DFT results

| Crystal | Symmetry | System | Functional | Result |
|---|---|---|---|---|
| ferroelectric LiNbO3 | - | Bi_Li | r²SCAN | Bader charge of the Bi atom (defect charge +4) 2.61 e; Bader charge of the Bi atom (defect charge +2) 2.03 e |
| Al2SbAs | P-4m2, tetragonal | Bi_Sb, an ordered alloy | r²SCAN+rVV10 | Bader charge of the Bi atom (defect charge 0) -1.76 e |